r2SCAN+rVV10 predicts that LaHfBi3 (Pbcm) has a 5d-projected local density of states at the Fermi level per eV per lanthanum atom of 0.34, a 4f-projected local density of states at the Fermi level per eV per lanthanum atom of 0.079, a 5d-projected local density of states at the Fermi level per eV per hafnium atom of 0.55, a 6s-projected local density of states at the Fermi level per eV per bismuth atom of 0.020 and a 6p-projected local density of states at the Fermi level per eV per bismuth atom of 0.29.
DFT (r2SCAN) gives LaEuPd2As2 (P-3m1) a 5d-projected local density of states at the Fermi level per eV per lanthanum atom of 0.23, a 4f-projected local density of states at the Fermi level per eV per lanthanum atom of 0.038, a 5d-projected local density of states at the Fermi level per eV per europium atom of 0.16, a 4f-projected local density of states at the Fermi level per eV per europium atom of 2.40, a 4d-projected local density of states at the Fermi level per eV per palladium atom of 0.20 and a 4s-projected local density of states at the Fermi level per eV per arsenic atom of 0.008.
DFT (r2SCAN) predicts that Zr4CuAl (I422) has a 4d-projected local density of states at the Fermi level per eV per zirconium atom of 0.78, a 3d-projected local density of states at the Fermi level per eV per copper atom of 0.073 and a 3p-projected local density of states at the Fermi level per eV per aluminum atom of 0.38.
DFT (r2SCAN) gives BaLa5Zn4 (P4/mmm) a 5d-projected local density of states at the Fermi level per eV per barium atom of 0.82, a 5d-projected local density of states at the Fermi level per eV per lanthanum atom of 1.27, a 4f-projected local density of states at the Fermi level per eV per lanthanum atom of 0.12 and a 3d-projected local density of states at the Fermi level per eV per zinc atom of 0.016.